Computed values

KNa2TlBr3Cl (Pm) was studied in TASK, where its harmonic mean of the directional hole effective masses equals 1.756 m₀.
K2CsI2Br (Immm) was studied in PBEsol, where its harmonic mean of the directional hole effective masses equals 1.117 m₀, its GH equals 5.81 GPa, its E_VRH equals 14.99 GPa, its Poisson's ratio (Voigt–Reuss–Hill average) equals 0.289 and its vL (polycrystal) equals 2.397 km/s.
GeSi4C5 (Imm2) was studied in GFN1-xTB (tight binding) (remark: doubtful), where its harmonic mean of the directional hole effective masses equals 0.715 m₀.
CsAuCaTe2 (Cmme) was studied in PBEsol, where its harmonic mean of the directional hole effective masses equals 0.859 m₀.
Ga2AlP2N (Cm) was studied in TASK, where its harmonic mean of the directional hole effective masses equals 0.473 m₀.
Within PBEsol, FrCs2I3F6 (C2/m) (remark: doubtful) is found to have a harmonic mean of the directional hole effective masses of 1.828 m₀.
Within r2SCAN, K2GaScO4 (P2/m) (remark: doubtful) is found to have a harmonic mean of the directional hole effective masses of 1.101 m₀.
GaAlPSb (P3m1) was studied in LDA (remark: doubtful: the gap is so narrow that the bands may be inverted), where its harmonic mean of the directional hole effective masses equals 0.153 m₀.
Within r2SCAN, HgZn2Te3 (Imm2) is found to have a harmonic mean of the directional hole effective masses of 0.169 m₀.
Li2Ga2SSe3 (C2) was studied in PBEsol, where its harmonic mean of the directional hole effective masses equals 0.466 m₀, its GH equals 18.20 GPa, its E_VRH equals 47.50 GPa, its Poisson's ratio (Voigt–Reuss–Hill average) equals 0.304 and its vL (polycrystal) equals 4.043 km/s.
Sr2HfSe4 (I4/mmm) was studied in r2SCAN, where its harmonic mean of the directional hole effective masses equals 0.668 m₀.
Within r2SCAN, SnZn3SSe3 (Pmm2) is found to have a harmonic mean of the directional hole effective masses of 0.793 m₀.
InScZnO4 (R3m) was studied in r2SCAN, where its harmonic mean of the directional hole effective masses equals 1.930 m₀.
In3P2As (C222) was studied in PBEsol (remark: doubtful: the gap is so narrow that the bands may be inverted), where its harmonic mean of the directional hole effective masses equals 0.053 m₀.
Ga3Al4Sb7 (I-4m2) was studied in mTASK, where its harmonic mean of the directional hole effective masses equals 0.171 m₀.
Cd2Mg2SSe3 (P3m1) was studied in LDA, where its harmonic mean of the directional hole effective masses equals 0.365 m₀, its GH equals 16.01 GPa, its E_VRH equals 43.86 GPa, its elastic constant C11 equals 79.46 GPa and its elastic constant C12 equals 48.50 GPa.
Within r2SCAN, MgCdZn4S6 (P3m1) is found to have a harmonic mean of the directional hole effective masses of 0.641 m₀.
PbZn3SeTe3 (Pmm2) was studied in r2SCAN+rVV10, where its harmonic mean of the directional hole effective masses equals 0.572 m₀.
YBiS2Se (P2/m) was studied in rVV10 (remark: doubtful), where its harmonic mean of the directional hole effective masses equals 0.427 m₀.
CuAlSiSe4 (I-4) was studied in AM05, where its harmonic mean of the directional hole effective masses equals 0.457 m₀.
MgCdSSe (P3m1) (pressure: 3 GPa) was studied in PBEsol, where its harmonic mean of the directional hole effective masses equals 0.511 m₀.
Te2P2S (R-3m) was studied in rVV10, where its harmonic mean of the directional hole effective masses equals 0.247 m₀, its GH equals 24.52 GPa, its E_VRH equals 61.11 GPa, its elastic constant C11 equals 110.2 GPa and its elastic constant C12 equals 23.51 GPa.
Mg2Cd2SeS3 (P1) was studied in PBEsol+D3(BJ), where its harmonic mean of the directional hole effective masses equals 0.577 m₀.
In2Ga2AlP5 (Imm2) was studied in LDA, where its harmonic mean of the directional hole effective masses equals 0.206 m₀.
Within optB88-vdW, HfZr4Se10 (P-3m1) is found to have a harmonic mean of the directional hole effective masses of 0.500 m₀.
Within LDA, Cd5ZnS4Se2 (Pmm2) is found to have a harmonic mean of the directional hole effective masses of 0.221 m₀.
Zn2InGa3O8 (R-3m) was studied in LDA (VWN) (remark: doubtful), where its harmonic mean of the directional hole effective masses equals 1.902 m₀.
Within r2SCAN, ZrSnS2Se2 (Imm2) is found to have a harmonic mean of the directional hole effective masses of 0.369 m₀.
Within rev-vdW-DF2, YGaN2 (R3m) (remark: doubtful) is found to have a harmonic mean of the directional hole effective masses of 1.812 m₀.
ScInS2 (R3m) was studied in r2SCAN, where its harmonic mean of the directional hole effective masses equals 0.315 m₀.
V4I5Br3 (Cm) was studied in r2SCAN+D3(BJ) (remark: not the ground state; doubtful), where its harmonic mean of the directional hole effective masses equals 3.494 m₀.
Within PBEsol, CsKCaBrI3 (Imm2) (remark: doubtful) is found to have a harmonic mean of the directional hole effective masses of 1.697 m₀.